Computed values

Calculations on Ti4C2AsP (space group P-6m2) with DFT-PBEsol (remark: without LO-TO splitting) yield a highest optical phonon frequency at Γ of 597 1/cm.
With DFT (LDA), we obtain for ZnSr4Ba (space group P4/mmm) (remark: without LO-TO splitting) a highest optical phonon frequency at Γ of 128 1/cm.
With DFT-PBEsol, we obtain for MgScCu2 (space group P63/mmc) (remark: without LO-TO splitting) a highest optical phonon frequency at Γ of 303 1/cm.
Calculations on Ga2Cu2ScCa (space group P-3m1) with PET-OMAD-S (machine-learned potential) (remark: without LO-TO splitting) yield a highest optical phonon frequency at Γ of 238 1/cm.
Calculations on Fe4Al3 (space group I4/mmm) with DFT-PBEsol (remark: without LO-TO splitting) yield a highest optical phonon frequency at Γ of 378 1/cm.
Calculations on CuCaAs (space group I41md) with MACE-MPA-0 (machine-learned potential) (remark: without LO-TO splitting) yield a highest optical phonon frequency at Γ of 218 1/cm.
With DFT-PBEsol, we obtain for RbCl2F (space group Cm) (remark: without LO-TO splitting) a highest optical phonon frequency at Γ of 368 1/cm.
With DFT-PBEsol, we obtain for Zr2Co2Al (space group Immm) (remark: without LO-TO splitting) a highest optical phonon frequency at Γ of 372 1/cm.
Calculations on InRh2P (space group Pmmn) with DFT-PBEsol (remark: without LO-TO splitting) yield a highest optical phonon frequency at Γ of 427 1/cm.
With PET-OMat-S (machine-learned potential), we obtain for PdCoSb2 (space group P-3m1) (remark: without LO-TO splitting) a highest optical phonon frequency at Γ of 228 1/cm.
With DFT-PBEsol, we obtain for Ta6Ni7 (space group R-3m) (remark: without LO-TO splitting) a highest optical phonon frequency at Γ of 355 1/cm.
With MACE-MPA-0+D3(BJ) (machine-learned potential), we obtain for Al2Si2O7 (space group C2/m) (remark: without LO-TO splitting) a highest optical phonon frequency at Γ of 1238 1/cm.